Formula, Space group, Functional, E_f [eV per atom]
lanthanum cobalt fluoride (LaCoF5), C2/c, r2SCAN+U, -3.5
intermetallic VFeZn2, I4/mmm, r²SCAN, -0.1
intermetallic Sc2Ir3Ga9, Cmcm, r²SCAN, -0.7
tungsten manganese boride (WMnB2), Amm2, r²SCAN, -0.4
intermetallic PtAg5, P-62m, r²SCAN, 0.0
Cs2RhCl2F4, I4/mmm, r²SCAN, -2.1
HfZr3Cu2, P4/mmm, r²SCAN, -0.1
MnMo2S4, C2/m, r²SCAN, -0.9
Pd4In3Sn, Im-3m, r²SCAN, -0.5
C14H16MnN2O6, P21/c, r2SCAN+rVV10, -0.5
intermetallic Ni4Ir2Pt3, C2/m, r²SCAN, 0.0
intermetallic Ca3YAl8, R3m, r²SCAN, -0.4